Calculated properties

With PET-OMat-S (machine-learned potential), we obtain for CoNiZrSi2 (F222) (remark: without LO-TO splitting) a top zone-centre optical mode of 475 1/cm.